Compound & Symmetry & Theory & Formation energy [eV per atom] \\
\hline
ZrPt2Ni intermetallic & I4/mmm & r2SCAN meta-GGA & -0.88 \\
tantalum cobalt silicide TaCoSi & Pnma & mBEEF & -0.65 \\